Al3AsGaPSb2 (Amm2) by LDA (remark: doubtful: the gap is so narrow that the bands may be inverted) => electron effective mass m* 0.09 m0
Bi2S2Se (Immm) by r²SCAN => electron effective mass m* 0.18 m0